DFT results

Formula  Space group  Method  Interband ε2 (3 eV)  Interband ε2 (5 eV)
ZnGa3Sn  P21/m  r2SCAN meta-GGA  12  3.1